Calculated properties

Compound  Symmetry  Method  Result
CoIrAsO6  P-31c, no. 163  r2SCAN+U  Co-3d N(EF) per eV per Co atom 0.023; Ir-5d N(EF) per eV per Ir atom 0.60; As-4s N(EF) per eV per As atom 0.019; As-4p N(EF) per eV per As atom 0.011; O-2p N(EF) per eV per O atom 0.088
Ba2Zn2Ga2Cr7Sn2O22  P-3m1, no. 164  r2SCAN+U  Ba-5d N(EF) per eV per Ba atom 0.042; Zn-3d N(EF) per eV per Zn atom 0.017; Ga-4s N(EF) per eV per Ga atom 0.00; Ga-4p N(EF) per eV per Ga atom 0.004; Cr-3d N(EF) per eV per Cr atom 0.66; Sn-5s N(EF) per eV per Sn atom 0.002
LaAu2Ge2  I4/mmm, no. 139  r2SCAN  La-5d N(EF) per eV per La atom 0.37; La-4f N(EF) per eV per La atom 0.11; Au-5d N(EF) per eV per Au atom 0.080; Ge-4s N(EF) per eV per Ge atom 0.034; Ge-4p N(EF) per eV per Ge atom 0.25
SrCu4Al2  I4/mcm, no. 140  r2SCAN  Sr-4d N(EF) per eV per Sr atom 0.55; Cu-3d N(EF) per eV per Cu atom 0.12; Al-3p N(EF) per eV per Al atom 0.63
Zr2Co3Si  P63/mmc, no. 194  r2SCAN  Zr-4d N(EF) per eV per Zr atom 0.58; Co-3d N(EF) per eV per Co atom 0.81; Si-3p N(EF) per eV per Si atom 0.36
DyPtSn  P-62m, no. 189  r2SCAN  Dy-5d N(EF) per eV per Dy atom 0.35; Pt-5d N(EF) per eV per Pt atom 0.14; Sn-5s N(EF) per eV per Sn atom 0.026; Sn-5p N(EF) per eV per Sn atom 0.17
Zr6Co2Rh  Immm, no. 71  r2SCAN  Zr-4d N(EF) per eV per Zr atom 0.77; Co-3d N(EF) per eV per Co atom 0.43; Rh-4d N(EF) per eV per Rh atom 0.33
Pt6AgSb  Fm-3m, no. 225  r2SCAN  Pt-5d N(EF) per eV per Pt atom 0.75; Ag-4d N(EF) per eV per Ag atom 0.080; Sb-5s N(EF) per eV per Sb atom 0.020; Sb-5p N(EF) per eV per Sb atom 0.056
Ba4AgAuO  Cmcm, no. 63  r2SCAN  Ba-5d N(EF) per eV per Ba atom 0.80; Ag-4d N(EF) per eV per Ag atom 0.024; Au-5d N(EF) per eV per Au atom 0.037; O-2p N(EF) per eV per O atom 0.022
Zr2Ti  Cmcm, no. 63  r2SCAN  Zr-4d N(EF) per eV per Zr atom 0.72; Ti-3d N(EF) per eV per Ti atom 1.00
Ca5Ni6Ge6  Im-3m  r2SCAN  Ca-3d N(EF) per eV per Ca atom 0.23; Ni-3d N(EF) per eV per Ni atom 0.38; Ge-4s N(EF) per eV per Ge atom 0.013; Ge-4p N(EF) per eV per Ge atom 0.30
LaFeRhSi2  I-4m2, no. 119  r2SCAN  La-5d N(EF) per eV per La atom 0.60; La-4f N(EF) per eV per La atom 0.071; Fe-3d N(EF) per eV per Fe atom 1.25; Rh-4d N(EF) per eV per Rh atom 0.32; Si-3p N(EF) per eV per Si atom 0.20
SrMn5P3  Cmcm  r2SCAN  Sr-4d N(EF) per eV per Sr atom 0.29; Mn-3d N(EF) per eV per Mn atom 0.46; P-3p N(EF) per eV per P atom 0.056
alpha-terbium  -  r2SCAN  Tb-5d N(EF) per eV per Tb atom 1.09
CrZr2Se4  C2/m, no. 12  r2SCAN  Cr-3d N(EF) per eV per Cr atom 0.38; Zr-4d N(EF) per eV per Zr atom 0.74; Se-4p N(EF) per eV per Se atom 0.098
MgCo3Si7  R-3c  r2SCAN  Co-3d N(EF) per eV per Co atom 0.28; Si-3p N(EF) per eV per Si atom 0.18
Y3Pd5Ga6  Pmmn, no. 59  r2SCAN  Y-4d N(EF) per eV per Y atom 0.67; Pd-4d N(EF) per eV per Pd atom 0.20; Ga-4s N(EF) per eV per Ga atom 0.040; Ga-4p N(EF) per eV per Ga atom 0.45
Gd4C2Br3  Pnma, no. 62  r2SCAN  Gd-5d N(EF) per eV per Gd atom 0.37; Gd-4f N(EF) per eV per Gd atom 0.005; C-2p N(EF) per eV per C atom 0.049; Br-4p N(EF) per eV per Br atom 0.024
Ni2AuGa  P4/mmm, no. 123  r2SCAN  Ni-3d N(EF) per eV per Ni atom 0.49; Au-5d N(EF) per eV per Au atom 0.085; Ga-4s N(EF) per eV per Ga atom 0.071; Ga-4p N(EF) per eV per Ga atom 0.097
Au5SnSb2  P21/m, no. 11  r2SCAN  Au-5d N(EF) per eV per Au atom 0.10; Sn-5s N(EF) per eV per Sn atom 0.071; Sn-5p N(EF) per eV per Sn atom 0.51; Sb-5s N(EF) per eV per Sb atom 0.050; Sb-5p N(EF) per eV per Sb atom 0.50
CaMgInSn  Pmmm, no. 47  r2SCAN  Ca-3d N(EF) per eV per Ca atom 0.32; In-5s N(EF) per eV per In atom 0.097; In-5p N(EF) per eV per In atom 0.36; Sn-5s N(EF) per eV per Sn atom 0.051; Sn-5p N(EF) per eV per Sn atom 0.31
ScPt5  C2/m  r2SCAN  Sc-3d N(EF) per eV per Sc atom 0.17; Pt-5d N(EF) per eV per Pt atom 0.88
Ta5Cr4Fe  P4/mmm, no. 123  r2SCAN  Ta-5d N(EF) per eV per Ta atom 0.36; Cr-3d N(EF) per eV per Cr atom 0.79; Fe-3d N(EF) per eV per Fe atom 0.35
Ti4RuIr3  Fmmm, no. 69  r2SCAN  Ti-3d N(EF) per eV per Ti atom 1.10; Ru-4d N(EF) per eV per Ru atom 0.45; Ir-5d N(EF) per eV per Ir atom 0.39
Y3RhPt2Ga2Sn  Amm2, no. 38  r2SCAN  Sn-5p N(EF) per eV per Sn atom 0.54
Zr8FeRh3  C222, no. 21  r2SCAN  Zr-4d N(EF) per eV per Zr atom 1.25; Fe-3d N(EF) per eV per Fe atom 0.93; Rh-4d N(EF) per eV per Rh atom 0.39
Sr2GaSnAs  P21/m  r2SCAN+rVV10  As-4p N(EF) per eV per As atom 0.017
KAgSbSe3  P21/m, no. 11  r2SCAN+rVV10  Ag-4d N(EF) per eV per Ag atom 0.22; Sb-5s N(EF) per eV per Sb atom 0.50; Sb-5p N(EF) per eV per Sb atom 0.041; Se-4p N(EF) per eV per Se atom 0.86
Sr2CaPt4Ge3  P-4m2, no. 115  r2SCAN  Sr-4d N(EF) per eV per Sr atom 0.44; Ca-3d N(EF) per eV per Ca atom 0.34; Pt-5d N(EF) per eV per Pt atom 0.36; Ge-4s N(EF) per eV per Ge atom 0.044; Ge-4p N(EF) per eV per Ge atom 0.63
La2YScP4  P2/m, no. 10  r2SCAN  La-5d N(EF) per eV per La atom 0.068; La-4f N(EF) per eV per La atom 0.018; Y-4d N(EF) per eV per Y atom 0.053; Sc-3d N(EF) per eV per Sc atom 0.052; P-3p N(EF) per eV per P atom 0.063
Ba2MgRuO6  Fm-3m, no. 225  r2SCAN  Ba-5d N(EF) per eV per Ba atom 0.098; Ru-4d N(EF) per eV per Ru atom 2.03; O-2p N(EF) per eV per O atom 0.53
Sc4MgC2S  P-6m2, no. 187  r2SCAN  Sc-3d N(EF) per eV per Sc atom 0.41; C-2p N(EF) per eV per C atom 0.041; S-3p N(EF) per eV per S atom 0.019